{"compound": "PbHfBr6", "space_group": "C2/m", "method": "r2SCAN+rVV10", "hole density-of-states effective mass [mₑ]": 2.5, "valence band effective density of states Nv at 300 K [cm⁻³]": 9.6e+19, "E(VB) − E(VB−1) [eV]": 0.23}
{"compound": "Si2O3(OH)2", "space_group": "C2", "method": "r2SCAN+rVV10", "hole density-of-states effective mass [mₑ]": 9.8, "valence band effective density of states Nv at 300 K [cm⁻³]": 7.8e+20, "E(VB) − E(VB−1) [eV]": 0.04}
{"compound": "Mn4SiO4(TeO3)Cl2", "space_group": "P21/m", "method": "r2SCAN+U+rVV10", "hole density-of-states effective mass [mₑ]": 16, "valence band effective density of states Nv at 300 K [cm⁻³]": 1.7e+21, "energy separation to the next valence band of the same spin [eV]": 0.00}
{"compound": "TlMoOI4", "space_group": "C2", "method": "r2SCAN+U+rVV10", "hole density-of-states effective mass [mₑ]": 1.3, "valence band effective density of states Nv at 300 K [cm⁻³]": 3.7e+19, "energy separation to the next valence band of the same spin [eV]": 0.14}
{"compound": "GaAlSe3", "space_group": "Cmc21", "method": "r2SCAN+rVV10", "hole density-of-states effective mass [mₑ]": 2.0, "valence band effective density of states Nv at 300 K [cm⁻³]": 6.9e+19, "E(VB) − E(VB−1) [eV]": 0.15}
{"compound": "C2H4K2N2O5", "space_group": "P21/c", "method": "r2SCAN+rVV10", "hole density-of-states effective mass [mₑ]": 15, "valence band effective density of states Nv at 300 K [cm⁻³]": 1.4e+21, "E(VB) − E(VB−1) [eV]": 0.00}
{"compound": "GaPSe4", "space_group": "P21/c", "method": "r2SCAN+rVV10", "hole density-of-states effective mass [mₑ]": 1.1, "valence band effective density of states Nv at 300 K [cm⁻³]": 3e+19, "E(VB) − E(VB−1) [eV]": 0.27}
{"compound": "Au2SeCl2", "space_group": "P-1", "method": "r2SCAN+rVV10", "hole density-of-states effective mass [mₑ]": 0.99, "valence band effective density of states Nv at 300 K [cm⁻³]": 2.5e+19, "E(VB) − E(VB−1) [eV]": 0.04}